Calculated properties

B3PW91 predicts that BeCd4S5 (space group #82) has a calculated band gap of 2.9 eV.
r2SCAN+D3(BJ) gives AlSbSe4 (space group #10) a calculated band gap of 0.0 eV.